According to ωB97X-D3(BJ), gaseous VBr3 (name: vanadium tribromide) has a charge on the V atom from Hirshfeld population analysis (HPA) of 0.37 e, a least positive Hirshfeld charge at a single Br center of -0.13 e, a maximum Br partial atomic charge (Hirshfeld) of -0.11 e, a net Hirshfeld spin population at the V site of 1.95, a lowest Hirshfeld spin population (Nα − Nβ) on one Br atom of 0.00 and a maximum Hirshfeld net spin (α − β) at any one bromine centre of 0.03.